Formula & Space group & Functional & R at λ = 450 nm [%] & R at λ = 550 nm [%] & R at λ = 633 nm [%] & R at λ = 650 nm [%] \\
\hline
La3GaI3 & I4132 & r2SCAN+rVV10 & 23 & 25 & 28 & 28 \\
Zr4RhPd & P4/mmm & r²SCAN & 57 & 60 & 62 & 61 \\
Sc3Ta2NbC6 & C2/m & r²SCAN & 41 & 45 & 46 & 47 \\
Fe2CoRh & P4/mmm & r²SCAN & 56 & 53 & 53 & 53 \\
Sr2IrPdN & P4/mmm & r²SCAN & 52 & 48 & 49 & 50 \\
La2Mg15Zn2 & R-3m & r²SCAN & 68 & 70 & 75 & 75 \\
BaCuBi2 & P4/nmm & r2SCAN+rVV10 & 39 & 27 & 39 & 44 \\
telluronevskite (Bi3TeSe2) & - & r2SCAN+rVV10 & 66 & 58 & 53 & 53 \\
La2Pt5Ga3 & Ibam & r²SCAN & 47 & 44 & 55 & 57 \\
Sc6Bi3Sb2Te & C2/m & r2SCAN+rVV10 & 46 & 43 & 43 & 43 \\
Nb2PtZn3 & P63/mmc & r²SCAN & 53 & 53 & 58 & 58 \\
Hf3NiAl3Ge2 & P-62m & r²SCAN & 48 & 51 & 54 & 54 \\